Computed values

polar o-phase (Pca21) ZrO2 (101) film with 8 layers of metal ions and vacuum on both sides, polar c axis, OH⁻ groups added to the positive face and H⁺ ions to the negative face, 2 of each per 37 Å² surface cell | PBEsol on r²SCAN+rVV10 geometries (remark: not checked against measurements) | energy of the parent bulk crystal relative to the bulk monoclinic (P21/c) phase: 52.3 meV per cation
slab model of the orthorhombic Pbcn Hf0.5Zr0.5O2 (101) surface (free-standing, 3 cation layers), orientation given in the axes of a 4.9 × 5.7 × 5.2 Å cell, Hf planes alternating with Zr planes, both faces clean | PBEsol on r²SCAN+rVV10 geometries (remark: not checked against measurements) | energy of the parent bulk crystal relative to the bulk monoclinic (P21/c) phase: 146.2 meV per cation
t-HfO2 (110) slab in vacuum (P42/nmc, 6 cation layers), indexing cell: 3.6 × 3.6 × 5.2 Å, surface substitution: O → 2 F, count on each face: 1 per 26 Å² cell | r²SCAN on r²SCAN+rVV10 geometries (remark: not checked against measurements) | energy of the parent bulk crystal relative to the bulk monoclinic (P21/c) phase: 147.5 meV per cation